Calculated properties

formula	symmetry	case	measured	theory	E_f [eV/atom]
K12Cd6Te11	Cm	-	-	r2SCAN+rVV10	-1.0
Ni15MnO16	Immm	-	-	r2SCAN+U	-1.3
monoclinic Hf2ZrO6	P21/c	-	-	DFT-r2SCAN	-3.8
triclinic Nb2Se3S3	P-1	-	-	DFT-r2SCAN	-0.8
monoclinic Pt12Cu8Be	C2/m	-	-	DFT-r2SCAN	-0.2
cubic Zr16Au17In15	I-43m	-	-	DFT-r2SCAN	-0.6
orthorhombic Ca2ScO3	Immm	-	-	DFT-r2SCAN	-3.1
MgIn2SnN4	Pc	-	-	r2SCAN+rVV10	-0.4
monoclinic CoBi3	P21/c	-	-	DFT-r2SCAN	0.1
cubic Bi4Si3O12	I-43d	-	-	DFT-r2SCAN	-2.2
tetragonal CaCo2Si2	I4/mmm	spin-unpolarized	-	DFT-r2SCAN	-0.5
monoclinic La2YScO6	P21/c	-	-	DFT-r2SCAN	-3.8
BaTi4N4	P-42m	-	-	DFT-r2SCAN	-1.4
Ba18NiHf8O36	I4/mmm	-	-	r2SCAN+U	-3.3
delta-Ga2O3	-	-	Ga2O3 (monoclinic, C2/m): formation enthalpy -1089.1 kJ/mol (298 K)	r2SCAN+U	-2.1
triclinic Bi5HfO7(NO3)4F	P1	-	-	optB86b-vdW	-1.2
monoclinic Rh2IrS4	C2/m	-	-	r2SCAN+rVV10	-0.4
orthorhombic Ac2GaN3	Pnma	-	-	r2SCAN+rVV10	-1.2
Ti3Cu2ZnGa6	Cmmm	-	-	r2SCAN+rVV10	-0.4
orthorhombic Hf2BC	Cmcm	-	-	DFT-r2SCAN	-0.9
monoclinic CaLa8Ru27Si17C	Cm	-	-	DFT-r2SCAN	-0.6
Li2Pb3Cl8	C2/m	no spin	-	HSEsol	-1.4
LiSr2SiB3O9	P63/m	-	-	DFT-r2SCAN	-2.8
monoclinic TiWO5	C2/m	-	-	DFT-r2SCAN	-2.7
hexagonal Nb16InPbSi6C8	P-6	-	-	DFT-PBEsol	-0.6
triclinic Co2GeAs5	P1	spin-unpolarized	-	DFT-r2SCAN	-0.2
tetragonal Ag2ZnSiTe4	I-4	-	-	DFT-r2SCAN	-0.2
Fe3AlGeSi2	Pmma	-	-	DFT-r2SCAN	-0.2
monoclinic MgUHf22O24N16	Pm	-	-	r2SCANh	-3.0
orthorhombic Rh2(TeO3)3	Pnma	-	-	DFT-r2SCAN	-1.0
orthorhombic BaRu2Si	Cmcm	-	-	r2SCAN+rVV10	-0.2
cubic Mo6Ni16Si7	Fm-3m	-	-	DFT-r2SCAN	-0.4